Calculated properties

## Ga2AsSb (Cm), on the lattice of Al2AsSb
GGA-PBEsol results
mean nearest-neighbour distance: 2.638 angstrom
mean distance d_avg of the 6 nearest atoms from the Ga site: 2.806 angstrom

## InGaS2 (R3m)
r²SCAN+D3(BJ) results
GH: 23.35 GPa
aggregate Young's modulus Y (VRH): 58.25 GPa
second-order elastic constant C11: 100.7 GPa
second-order elastic constant C12: 29.53 GPa
second-order elastic constant C13: 11.95 GPa

## CoAg2Al3 (P3m1, #156), uniaxial strain ∥ [1-100]: -1%
MACE-MPA-0 (machine-learned potential) results
strain energy Es: 0.472 meV per atom
uniaxial stress (tension positive): -1.000 GPa

## ZrSi2O6 (C222, #21), (001) plane strained biaxially by +3.6%
PBE0@PBE results
calculated minimum vertical band gap: 7.691 eV

## ordered Sr0.5Ca0.5AlO3 (P4/mmm, #123)
CHGNet 0.3.0 (machine-learned potential) results
second-order elastic constant C44: 41.29 GPa
Hill-averaged Poisson ratio: 0.333
polycrystalline longitudinal sound velocity: 6.872 km/s
speed of sound (shear waves, polycrystal): 3.436 km/s
Debye characteristic temperature from elastic data: 517.5 K

## 21R-silicon carbide, (10-10) plane strained biaxially by +0.8%
WC results
orientationally averaged effective hole mass (harmonic average): 0.675 mₑ
experiment: unstrained SiC (α, P63mc): hole mass = 1 m_e (weighted average)

## HfSi5N8 (R-3m, #166), lattice fixed to that of GeSi5N8
r²SCAN results
remark: without LO-TO splitting
highest phonon wavenumber at q = 0 (without LO–TO splitting): 1039 1/cm

## cassiterite (tin dioxide), under uniaxial strain of -3% in the [001] direction, other dimensions fixed
GGA-PBEsol results
mean nearest-neighbour distance: 2.043 angstrom
d_min(O–first shell): 2.043 angstrom
distance from O to its farthest first-shell neighbor: 2.057 angstrom